Computed values

| formula | space group | case | theory | remark | result |
|---|---|---|---|---|---|
| alpha-Al2O3 | R-3c | P on O's site, charge -1 | r2SCAN | - | avg. Bader charge (2 Al sites, 2.1 Å from defect center) 2.44 e; avg. Bader charge (2 Al sites, 2.2 Å from defect center) 2.46 e; avg. Bader charge (6 O sites, 2.8 Å from defect center) -1.67 e; avg. Bader charge (4 O sites, 2.9 Å from defect center) -1.69 e; Bader charge of one O atom 3.0 Å from the defect center -1.68 e |
| wurtzite AlN | P63mc | vacancy of N, charge +1, atom: Al with 3 N at 1.87 to 1.88 Å, 1.9 Å from the defect | r2SCAN | the vacancy's electrons may be shared out unevenly | ground-state partial charge on aluminum from Bader analysis 1.81 e; Bader charge difference Δq of Al (defective minus pristine crystal) -0.59 e |